Y2CoWO6 (R-3) (spins ferromagnetic) was studied in PBEsol, where its largest atomic spin magnetic moment equals 1.956 Bohr magnetons, its near-Fermi-level density of states (DOS, window half-width ≈ 0.2 eV) equals 0.576 states/eV per atom and its spin polarisation of the electronic states near the Fermi level equals -17.34 %.

rhombohedral bismuth chromium fluoride (BiCrF$_6$) (R$\bar{3}$, no. 148) was studied in PBEsol+SOC, where its largest atomic spin magnetic moment equals 2.790 Bohr magnetons and its maximum absolute site-resolved orbital moment m$_{orb}$ equals 0.063 Bohr magnetons.

full-Heusler Fe$_2$TiSi (on the lattice of TiFe2Ge) was studied in AM05, where its largest atomic spin magnetic moment equals 0.000 Bohr magnetons.

Na2LiFeH6 (P-3m1) (spins up-up-down) was studied in LDA, where its largest atomic spin magnetic moment equals 0.994 Bohr magnetons.